WC gives Pd3In in Fmmm an electronic density of states near the Fermi level (within about 0.4 eV) of 0.599 states/eV per atom.